When the decomposition step of surface-bound cyclic CH(SiI)CHCHCHCH to cyclic CH(Si)CHCHCHCH plus adsorbed I on Si/Ti-terminated Ti5Si3(0001) is calculated with RPBE//rev-vdW-DF2 (remark: not checked against measurements; the program warned about an electronic state), the ΔE of reaction with adsorbates at infinite separation is -1.05 eV.
We ran rev-vdW-DF2 on Ti ad-cluster of 2 atoms on Si(111) with full H termination, one H to each top Si atom (most stable structure found, including reactions with the surface) (remark: the same calculation in r2SCAN+rVV10 missed its lab check; it reacts with the surface, and a lower structure may well be missing) and found that its binding energy per atom relative to isolated adatoms (positive = bound) is 0.56 eV.
When the reaction chd* → cyclo[CH2CHCHCHCHCH]* + H* on Mo(110) precovered with 1.7 PhEt per nm² (1.75 nm² cell, PhEt: ethylbenzene, chd: 1,3-cyclohexadiene) is calculated with harmonic transition-state theory on RPBE//rev-vdW-DF2 (remark: the layer rearranges into a higher form than its reference, and a lower one may exist; the search may have missed a lower arrangement of the layer; may be too fast, as any rise to the separated fragments isn't counted), the log10(k_1/s⁻¹), forward step, T = 200 °C is 10.5, the log10(k_1/s⁻¹), forward step, T = 300 °C is 11.0 and the log10(k_1/s⁻¹), forward step, T = 400 °C is 11.4.
When Ti on the Hf site in zircon-type HfSiO4 (charge +1, spin 1/2, about C1 symmetry, nucleus: Si with 4 O at 1.61 to 1.67 Å, 1.67 Å from the atom with the most spin) is calculated with r²SCAN on HSE06 geometries, the spin density integrated over the atom's Voronoi cell is -0.010 electrons.